Calculated properties

CoNi (space group Pmma), at 5 GPa
functional: hybrid DFT (HSE06)
net magnetic moment: 1.33 μB per atom
expt.: CoNi (Fm-3m) at ambient pressure: saturation moment per atom = 1.2 μB (extrapolated to 0 K and infinite field, magnetic induction)

MnNiSn (space group P63/mmc), on the lattice of MnNiGe
functional: DFT (PBEsol)
net magnetic moment: 0.83 μB per atom

Y2CrAlO6 (space group P4/mmm)
functional: M05-2X
remark: not the ground state
net magnetic moment: 0.30 μB per atom

CrPt12 (space group Im-3)
functional: WC
remark: not the ground state
net magnetic moment: 0.08 μB per atom

Cr3Fe5 (space group Cmmm), +2% biaxial strain in the (001) plane, other dimensions held
functional: DFT (PBEsol)
remark: doubtful
net magnetic moment: 0.45 μB per atom

K2RuF6 (space group P-3m1)
functional: mBEEF
net magnetic moment: 0.22 μB per atom

FePdPtAu5 (space group Pmm2)
functional: DFT (r2SCAN)
remark: not the ground state
net magnetic moment: 0.47 μB per atom

L12 Fe3Al (space group Pm-3m)
functional: PBEsol+SOC
net magnetic moment: 1.69 μB per atom
expt.: Fe3Al (Fm-3m): saturation moment per atom = 1.3 μB

Y3TiN (space group Pm-3m)
functional: DFT (PBEsol)
remark: doubtful
net magnetic moment: 0.52 μB per atom

NiRhPdGa (space group F-43m), -2% biaxial strain in the (001) plane
functional: PBEsol+SOC
net magnetic moment: 0.20 μB per atom

β-oxygen
functional: HISS
net magnetic moment: 1.00 μB per atom

Ba2MnZnO2SeS (space group P3m1), spins ferromagnetic
functional: hybrid DFT (HSE06)
net magnetic moment: 0.62 μB per atom

CmCl3 (space group P63/m)
functional: mTASK
net magnetic moment: 1.75 μB per atom

V4Cd5O12 (space group C2/c)
functional: hybrid DFT (HSE06)
net magnetic moment: 0.29 μB per atom

UCo2Ge2 (space group I4/mmm)
functional: DFT (PBEsol)
remark: doubtful
net magnetic moment: 0.54 μB per atom

Sr2FeZnO6 (space group Fm-3m), at 9 GPa
functional: DFT (PBEsol)
net magnetic moment: 0.40 μB per atom